Calculated properties

According to r2SCAN with spin–orbit coupling + Boltzmann transport with a constant mean free path, Zr2CuGe4 (Cmcm) (DFT-r2SCAN optimised structure, c_0 < a_0 < b_0) (remark: the same calculation in r2SCAN missed its lab check; so anisotropic that a polycrystal's value can lie far from the mean) has an ordinary low-field Hall coefficient R_H for B ∥ a at 295 K (negative for electrons) of 11.5 ×10⁻¹⁰ m³/C, an ordinary R_H (B ∥ b, B → 0, 295 K) of 2.74 ×10⁻¹⁰ m³/C, an initial slope dρ_H/dB of the ordinary Hall resistivity at 295 K for B ∥ c (negative if electron-like) of 12.5 ×10⁻¹⁰ m³/C and an ordinary Hall coefficient R_0 in the weak-field limit at 295 K, averaged over directions (negative for electron-like carriers) of 8.92 ×10⁻¹⁰ m³/C.
At the r2SCAN + Boltzmann transport with a constant relaxation time level, Tl (thallium metal) (P6_3/mmc) (r2SCAN-optimized geometry) (remark: this method missed its lab check on Hall coefficients for a constant mean free path) shows an ordinary low-field Hall coefficient R_H for B ∥ a at 295 K (negative for electrons) of -1.37 ×10⁻¹⁰ m³/C, an initial slope dρ_H/dB of the ordinary Hall resistivity at 295 K for B ∥ c (negative if electron-like) of -0.886 ×10⁻¹⁰ m³/C and an ordinary Hall coefficient R_0 in the weak-field limit at 295 K, averaged over directions (negative for electron-like carriers) of -1.21 ×10⁻¹⁰ m³/C.
According to r2SCAN with spin–orbit coupling + Boltzmann transport with a constant mean free path, Ni2HfSb (P63/mmc) (r2SCAN structure) (remark: the same calculation in r2SCAN missed its lab check; so anisotropic that a polycrystal's value can lie far from the mean) has an ordinary low-field Hall coefficient R_H for B ∥ a at 295 K (negative for electrons) of 2.18 ×10⁻¹⁰ m³/C, an initial slope dρ_H/dB of the ordinary Hall resistivity at 295 K for B ∥ c (negative if electron-like) of 4.98 ×10⁻¹⁰ m³/C and an ordinary Hall coefficient R_0 in the weak-field limit at 295 K, averaged over directions (negative for electron-like carriers) of 3.12 ×10⁻¹⁰ m³/C.
According to r2SCAN + Boltzmann transport with a constant relaxation time, Na3B20 (Cmmm) (DFT-r2SCAN optimised structure, c_0 < a_0 < b_0) (remark: this method missed its lab check on Hall coefficients for a constant mean free path; a component's sign depends on the scattering that is assumed; so anisotropic that a polycrystal's value can lie far from the mean) has an ordinary low-field Hall coefficient R_H for B ∥ a at 295 K (negative for electrons) of 23.5 ×10⁻¹⁰ m³/C, an ordinary R_H (B ∥ b, B → 0, 295 K) of 5.31 ×10⁻¹⁰ m³/C, an initial slope dρ_H/dB of the ordinary Hall resistivity at 295 K for B ∥ c (negative if electron-like) of 12.0 ×10⁻¹⁰ m³/C and an ordinary Hall coefficient R_0 in the weak-field limit at 295 K, averaged over directions (negative for electron-like carriers) of 13.6 ×10⁻¹⁰ m³/C.
At the LAK + Boltzmann transport with a constant mean free path level, delta-zirconium dihydride (Fm-3m) (r2SCAN-optimized geometry) (remark: the same calculation in r2SCAN missed its lab check; the lattice has imaginary phonons at 295 K in one or more functionals) shows an ordinary R_H (295 K, B → 0) of -1.63 ×10⁻¹⁰ m³/C.
At the HSE06 + Boltzmann transport with a constant mean free path level, CaPdSn (Pnma) (crystal structure from r2SCAN, cell edges b, a, c in order of increasing length) (remark: the same calculation in r2SCAN missed its lab check) shows an ordinary low-field Hall coefficient R_H for B ∥ a at 295 K (negative for electrons) of 1.53 ×10⁻¹⁰ m³/C, an ordinary R_H (B ∥ b, B → 0, 295 K) of -3.88 ×10⁻¹⁰ m³/C, an initial slope dρ_H/dB of the ordinary Hall resistivity at 295 K for B ∥ c (negative if electron-like) of -4.49 ×10⁻¹⁰ m³/C and an ordinary Hall coefficient R_0 in the weak-field limit at 295 K, averaged over directions (negative for electron-like carriers) of -2.28 ×10⁻¹⁰ m³/C.
At the PBEsol + Boltzmann transport with a constant mean free path level, LaTe2 (Pma2) (r2SCAN structure, axes b < a < c) (remark: the same calculation in r2SCAN missed its lab check; without dispersion, so weakly bound layers or chains may lie too far apart; so anisotropic that a polycrystal's value can lie far from the mean) shows an ordinary low-field Hall coefficient R_H for B ∥ a at 295 K (negative for electrons) of -190 ×10⁻¹⁰ m³/C, an ordinary R_H (B ∥ b, B → 0, 295 K) of -108 ×10⁻¹⁰ m³/C, an initial slope dρ_H/dB of the ordinary Hall resistivity at 295 K for B ∥ c (negative if electron-like) of 81.4 ×10⁻¹⁰ m³/C and an ordinary Hall coefficient R_0 in the weak-field limit at 295 K, averaged over directions (negative for electron-like carriers) of -72.4 ×10⁻¹⁰ m³/C.
According to LAK + Boltzmann transport with a constant mean free path, Zr5CuBi3 (P6_3/mcm) (r2SCAN-optimized geometry) (remark: the same calculation in r2SCAN missed its lab check; so anisotropic that a polycrystal's value can lie far from the mean) has an ordinary low-field Hall coefficient R_H for B ∥ a at 295 K (negative for electrons) of 3.50 ×10⁻¹⁰ m³/C, an initial slope dρ_H/dB of the ordinary Hall resistivity at 295 K for B ∥ c (negative if electron-like) of -7.86 ×10⁻¹⁰ m³/C and an ordinary Hall coefficient R_0 in the weak-field limit at 295 K, averaged over directions (negative for electron-like carriers) of -0.282 ×10⁻¹⁰ m³/C.
At the r2SCAN with spin–orbit coupling + Boltzmann transport with a constant relaxation time level, LuIr3B2 (P6/mmm) (r2SCAN-optimized geometry) (remark: the same calculation in r2SCAN missed its lab check on Hall coefficients for a constant mean free path; the mean Hall coefficient's sign depends on the scattering that is assumed; so anisotropic that a polycrystal's value can lie far from the mean) shows an ordinary low-field Hall coefficient R_H for B ∥ a at 295 K (negative for electrons) of 4.17 ×10⁻¹⁰ m³/C, an initial slope dρ_H/dB of the ordinary Hall resistivity at 295 K for B ∥ c (negative if electron-like) of -0.578 ×10⁻¹⁰ m³/C and an ordinary Hall coefficient R_0 in the weak-field limit at 295 K, averaged over directions (negative for electron-like carriers) of 2.59 ×10⁻¹⁰ m³/C.
At the LAK + Boltzmann transport with a constant relaxation time level, klockmannite copper monoselenide (P6_3/mmc) (r2SCAN-optimized geometry) (remark: the same calculation in r2SCAN missed its lab check on Hall coefficients for a constant mean free path; so anisotropic that a polycrystal's value can lie far from the mean) shows an ordinary low-field Hall coefficient R_H for B ∥ a at 295 K (negative for electrons) of 4.25 ×10⁻¹⁰ m³/C, an initial slope dρ_H/dB of the ordinary Hall resistivity at 295 K for B ∥ c (negative if electron-like) of 7.81 ×10⁻¹⁰ m³/C and an ordinary Hall coefficient R_0 in the weak-field limit at 295 K, averaged over directions (negative for electron-like carriers) of 5.44 ×10⁻¹⁰ m³/C.
At the r2SCAN with spin–orbit coupling + Boltzmann transport with a constant relaxation time level, TiIr (P4/mmm) (r2SCAN-optimized geometry) (remark: the same calculation in r2SCAN missed its lab check on Hall coefficients for a constant mean free path; the lattice has imaginary phonons at 295 K in one or more functionals; the mean Hall coefficient's sign depends on the scattering that is assumed) shows an ordinary low-field Hall coefficient R_H for B ∥ a at 295 K (negative for electrons) of 0.611 ×10⁻¹⁰ m³/C, an initial slope dρ_H/dB of the ordinary Hall resistivity at 295 K for B ∥ c (negative if electron-like) of 0.551 ×10⁻¹⁰ m³/C and an ordinary Hall coefficient R_0 in the weak-field limit at 295 K, averaged over directions (negative for electron-like carriers) of 0.591 ×10⁻¹⁰ m³/C.
According to PBEsol + Boltzmann transport with a constant relaxation time, Pd3Tl2S2 (R-3m) (r2SCAN structure) (remark: the same calculation in r2SCAN missed its lab check on Hall coefficients for a constant mean free path; a component's sign depends on the scattering that is assumed) has an ordinary low-field Hall coefficient R_H for B ∥ a at 295 K (negative for electrons) of -1.95 ×10⁻¹⁰ m³/C, an initial slope dρ_H/dB of the ordinary Hall resistivity at 295 K for B ∥ c (negative if electron-like) of 4.78 ×10⁻¹⁰ m³/C and an ordinary Hall coefficient R_0 in the weak-field limit at 295 K, averaged over directions (negative for electron-like carriers) of 0.292 ×10⁻¹⁰ m³/C.
At the PBEsol + Boltzmann transport with a constant mean free path level, δ-tantalum mononitride (Fm-3m) (r2SCAN-optimized geometry) (remark: the same calculation in r2SCAN missed its lab check; the lattice has imaginary phonons at 295 K in one or more functionals) shows an ordinary R_H (295 K, B → 0) of -0.460 ×10⁻¹⁰ m³/C.
At the r2SCAN + Boltzmann transport with electron-phonon scattering level, half-Heusler MgCuBi (F-43m) (remark: this method missed its lab check on Hall coefficients for a constant mean free path) shows an ordinary R_H (295 K, B → 0) of 1.34 ×10⁻¹⁰ m³/C and a phonon-limited μ_H(295 K) of 7.7 cm²/Vs.
According to r2SCAN + Boltzmann transport with a constant mean free path, Pd5GaP (P4/mmm) (r2SCAN-optimized geometry) (remark: this method missed its lab check; the lattice has imaginary phonons at 295 K in one or more functionals; the mean Hall coefficient's sign depends on the scattering that is assumed; the bands' parts of the mean Hall coefficient nearly cancel, so unequal scattering could change even its sign) has an ordinary low-field Hall coefficient R_H for B ∥ a at 295 K (negative for electrons) of -3.36 ×10⁻¹⁰ m³/C, an initial slope dρ_H/dB of the ordinary Hall resistivity at 295 K for B ∥ c (negative if electron-like) of -1.39 ×10⁻¹⁰ m³/C and an ordinary Hall coefficient R_0 in the weak-field limit at 295 K, averaged over directions (negative for electron-like carriers) of -2.70 ×10⁻¹⁰ m³/C.
At the HSE06 + Boltzmann transport with a constant relaxation time level, ScNiB4 (Pbam) (DFT-r2SCAN optimised structure, c_0 < a_0 < b_0) (remark: the same calculation in r2SCAN missed its lab check on Hall coefficients for a constant mean free path; the mean Hall coefficient's sign depends on the scattering that is assumed; so anisotropic that a polycrystal's value can lie far from the mean) shows an ordinary low-field Hall coefficient R_H for B ∥ a at 295 K (negative for electrons) of 0.838 ×10⁻¹⁰ m³/C, an ordinary R_H (B ∥ b, B → 0, 295 K) of 0.125 ×10⁻¹⁰ m³/C, an initial slope dρ_H/dB of the ordinary Hall resistivity at 295 K for B ∥ c (negative if electron-like) of 5.59 ×10⁻¹⁰ m³/C and an ordinary Hall coefficient R_0 in the weak-field limit at 295 K, averaged over directions (negative for electron-like carriers) of 2.18 ×10⁻¹⁰ m³/C.
At the HSE06 + Boltzmann transport with a constant mean free path level, RhZn13 (C2/m) (structure relaxed with r2SCAN, axes chosen so that a > b > c) (remark: the same calculation in r2SCAN missed its lab check; a component's sign depends on the scattering that is assumed) shows an ordinary Hall coefficient R_0 in the weak-field limit at 295 K, averaged over directions (negative for electron-like carriers) of 0.936 ×10⁻¹⁰ m³/C.
According to PBEsol + Boltzmann transport with a constant mean free path, Na5Sn2 (R-3m) (r2SCAN-optimized geometry) (remark: the same calculation in r2SCAN missed its lab check; a component's sign depends on the scattering that is assumed) has an ordinary low-field Hall coefficient R_H for B ∥ a at 295 K (negative for electrons) of 11.2 ×10⁻¹⁰ m³/C, an initial slope dρ_H/dB of the ordinary Hall resistivity at 295 K for B ∥ c (negative if electron-like) of -1.33 ×10⁻¹⁰ m³/C and an ordinary Hall coefficient R_0 in the weak-field limit at 295 K, averaged over directions (negative for electron-like carriers) of 7.00 ×10⁻¹⁰ m³/C.
At the r2SCAN + Boltzmann transport with a constant relaxation time level, LaIr4B4 (P4_2/n) (r2SCAN-optimized geometry) (remark: this method missed its lab check on Hall coefficients for a constant mean free path; so anisotropic that a polycrystal's value can lie far from the mean) shows an ordinary low-field Hall coefficient R_H for B ∥ a at 295 K (negative for electrons) of 3.77 ×10⁻¹⁰ m³/C, an initial slope dρ_H/dB of the ordinary Hall resistivity at 295 K for B ∥ c (negative if electron-like) of -27.9 ×10⁻¹⁰ m³/C and an ordinary Hall coefficient R_0 in the weak-field limit at 295 K, averaged over directions (negative for electron-like carriers) of -6.79 ×10⁻¹⁰ m³/C.
At the r2SCAN + Boltzmann transport with a constant mean free path level, HfCuSi2 (P4/nmm) (r2SCAN-optimized geometry) (remark: this method missed its lab check) shows an ordinary low-field Hall coefficient R_H for B ∥ a at 295 K (negative for electrons) of 6.46 ×10⁻¹⁰ m³/C, an initial slope dρ_H/dB of the ordinary Hall resistivity at 295 K for B ∥ c (negative if electron-like) of 1.57 ×10⁻¹⁰ m³/C and an ordinary Hall coefficient R_0 in the weak-field limit at 295 K, averaged over directions (negative for electron-like carriers) of 4.83 ×10⁻¹⁰ m³/C.
According to RPBE + Boltzmann transport with electron-phonon scattering, antifluorite dirhodium phosphide (remark: the same calculation in r2SCAN missed its lab check on Hall coefficients for a constant mean free path) has an ordinary R_H (295 K, B → 0) of 2.48 ×10⁻¹⁰ m³/C and a phonon-limited μ_H(295 K) of 56 cm²/Vs.
At the LAK + Boltzmann transport with a constant mean free path level, YPdAl (Pnma) (r2SCAN structure, axes b < a < c) (remark: the same calculation in r2SCAN missed its lab check; a component's sign depends on the scattering that is assumed) shows an ordinary low-field Hall coefficient R_H for B ∥ a at 295 K (negative for electrons) of -1.95 ×10⁻¹⁰ m³/C, an ordinary R_H (B ∥ b, B → 0, 295 K) of -6.96 ×10⁻¹⁰ m³/C, an initial slope dρ_H/dB of the ordinary Hall resistivity at 295 K for B ∥ c (negative if electron-like) of 3.77 ×10⁻¹⁰ m³/C and an ordinary Hall coefficient R_0 in the weak-field limit at 295 K, averaged over directions (negative for electron-like carriers) of -1.71 ×10⁻¹⁰ m³/C.
According to PBEsol + Boltzmann transport with a constant mean free path, tetragonal tin monophosphide (r2SCAN-optimized geometry) (remark: the same calculation in r2SCAN missed its lab check; so anisotropic that a polycrystal's value can lie far from the mean) has an ordinary low-field Hall coefficient R_H for B ∥ a at 295 K (negative for electrons) of -3.12 ×10⁻¹⁰ m³/C, an initial slope dρ_H/dB of the ordinary Hall resistivity at 295 K for B ∥ c (negative if electron-like) of -2.72 ×10⁻¹⁰ m³/C and an ordinary Hall coefficient R_0 in the weak-field limit at 295 K, averaged over directions (negative for electron-like carriers) of -2.99 ×10⁻¹⁰ m³/C.
According to r2SCAN with spin–orbit coupling + Boltzmann transport with a constant mean free path, WC-type zirconium monotelluride (r2SCAN-optimized geometry) (remark: the same calculation in r2SCAN missed its lab check; its Fermi surface is small, so slight doping could change this greatly; a component's sign depends on the scattering that is assumed) has an ordinary low-field Hall coefficient R_H for B ∥ a at 295 K (negative for electrons) of 191 ×10⁻¹⁰ m³/C, an initial slope dρ_H/dB of the ordinary Hall resistivity at 295 K for B ∥ c (negative if electron-like) of 0.923 ×10⁻¹⁰ m³/C and an ordinary Hall coefficient R_0 in the weak-field limit at 295 K, averaged over directions (negative for electron-like carriers) of 128 ×10⁻¹⁰ m³/C.
According to r2SCAN with spin–orbit coupling + Boltzmann transport with a constant mean free path, Zr2Si (dizirconium silicide) (I4/mcm) (r2SCAN-optimized geometry) (remark: the same calculation in r2SCAN missed its lab check; a component's sign depends on the scattering that is assumed; so anisotropic that a polycrystal's value can lie far from the mean) has an ordinary low-field Hall coefficient R_H for B ∥ a at 295 K (negative for electrons) of -0.158 ×10⁻¹⁰ m³/C, an initial slope dρ_H/dB of the ordinary Hall resistivity at 295 K for B ∥ c (negative if electron-like) of 8.94 ×10⁻¹⁰ m³/C and an ordinary Hall coefficient R_0 in the weak-field limit at 295 K, averaged over directions (negative for electron-like carriers) of 2.87 ×10⁻¹⁰ m³/C.
According to LAK + Boltzmann transport with a constant mean free path, Y3Au2 (P4/mbm) (r2SCAN-optimized geometry) (remark: the same calculation in r2SCAN missed its lab check) has an ordinary low-field Hall coefficient R_H for B ∥ a at 295 K (negative for electrons) of -3.83 ×10⁻¹⁰ m³/C, an initial slope dρ_H/dB of the ordinary Hall resistivity at 295 K for B ∥ c (negative if electron-like) of 14.3 ×10⁻¹⁰ m³/C and an ordinary Hall coefficient R_0 in the weak-field limit at 295 K, averaged over directions (negative for electron-like carriers) of 2.20 ×10⁻¹⁰ m³/C.
At the PBEsol + Boltzmann transport with a constant relaxation time level, Y5Ge4 (Cmce) (relaxed using the r2SCAN functional, b the shortest axis and a the longest) (remark: the same calculation in r2SCAN missed its lab check on Hall coefficients for a constant mean free path; so anisotropic that a polycrystal's value can lie far from the mean) shows an ordinary low-field Hall coefficient R_H for B ∥ a at 295 K (negative for electrons) of 15.7 ×10⁻¹⁰ m³/C, an ordinary R_H (B ∥ b, B → 0, 295 K) of 4.75 ×10⁻¹⁰ m³/C, an initial slope dρ_H/dB of the ordinary Hall resistivity at 295 K for B ∥ c (negative if electron-like) of 6.37 ×10⁻¹⁰ m³/C and an ordinary Hall coefficient R_0 in the weak-field limit at 295 K, averaged over directions (negative for electron-like carriers) of 8.94 ×10⁻¹⁰ m³/C.
According to r2SCAN with spin–orbit coupling + Boltzmann transport with a constant mean free path, SrPt2Cd4 (P42/mnm) (r2SCAN structure) (remark: the same calculation in r2SCAN missed its lab check; a component's sign depends on the scattering that is assumed) has an ordinary low-field Hall coefficient R_H for B ∥ a at 295 K (negative for electrons) of 0.427 ×10⁻¹⁰ m³/C, an initial slope dρ_H/dB of the ordinary Hall resistivity at 295 K for B ∥ c (negative if electron-like) of -1.00 ×10⁻¹⁰ m³/C and an ordinary Hall coefficient R_0 in the weak-field limit at 295 K, averaged over directions (negative for electron-like carriers) of -0.050 ×10⁻¹⁰ m³/C.
At the PBEsol + Boltzmann transport with a constant mean free path level, Zr2SbP (P6_3/mmc) (r2SCAN-optimized geometry) (remark: the same calculation in r2SCAN missed its lab check) shows an ordinary low-field Hall coefficient R_H for B ∥ a at 295 K (negative for electrons) of -12.9 ×10⁻¹⁰ m³/C, an initial slope dρ_H/dB of the ordinary Hall resistivity at 295 K for B ∥ c (negative if electron-like) of -6.01 ×10⁻¹⁰ m³/C and an ordinary Hall coefficient R_0 in the weak-field limit at 295 K, averaged over directions (negative for electron-like carriers) of -10.6 ×10⁻¹⁰ m³/C.
According to LAK + Boltzmann transport with a constant relaxation time, ε-nickel nitride (r2SCAN-optimized geometry) (remark: the same calculation in r2SCAN missed its lab check on Hall coefficients for a constant mean free path; so anisotropic that a polycrystal's value can lie far from the mean) has an ordinary low-field Hall coefficient R_H for B ∥ a at 295 K (negative for electrons) of 0.877 ×10⁻¹⁰ m³/C, an initial slope dρ_H/dB of the ordinary Hall resistivity at 295 K for B ∥ c (negative if electron-like) of 5.81 ×10⁻¹⁰ m³/C and an ordinary Hall coefficient R_0 in the weak-field limit at 295 K, averaged over directions (negative for electron-like carriers) of 2.52 ×10⁻¹⁰ m³/C.
According to r2SCAN + Boltzmann transport with a constant mean free path, SrRu2Ge2 (I4/mmm) (r2SCAN-optimized geometry) (remark: this method missed its lab check; the mean Hall coefficient's sign depends on the scattering that is assumed) has an ordinary low-field Hall coefficient R_H for B ∥ a at 295 K (negative for electrons) of -9.21 ×10⁻¹⁰ m³/C, an initial slope dρ_H/dB of the ordinary Hall resistivity at 295 K for B ∥ c (negative if electron-like) of 6.91 ×10⁻¹⁰ m³/C and an ordinary Hall coefficient R_0 in the weak-field limit at 295 K, averaged over directions (negative for electron-like carriers) of -3.84 ×10⁻¹⁰ m³/C.
At the LAK + Boltzmann transport with a constant relaxation time level, HfPdGa (P-62c) (r2SCAN-optimized geometry) (remark: the same calculation in r2SCAN missed its lab check on Hall coefficients for a constant mean free path; so anisotropic that a polycrystal's value can lie far from the mean) shows an ordinary low-field Hall coefficient R_H for B ∥ a at 295 K (negative for electrons) of -12.3 ×10⁻¹⁰ m³/C, an initial slope dρ_H/dB of the ordinary Hall resistivity at 295 K for B ∥ c (negative if electron-like) of -2.68 ×10⁻¹⁰ m³/C and an ordinary Hall coefficient R_0 in the weak-field limit at 295 K, averaged over directions (negative for electron-like carriers) of -9.08 ×10⁻¹⁰ m³/C.